| Compound | Space group | Method | Refractive index at long wavelengths | Electronic permittivity | Refractive index at 589 nm | Birefringence at long wavelengths | Birefringence at 589 nm | Abbe number |
|---|---|---|---|---|---|---|---|---|
| triclinic C15H15NSe2 | P-1 | r2SCAN+rVV10 shifted to the HSE06 gap | 1.87 | 3.51 | 1.93 | 0.322 | 0.364 | 22 |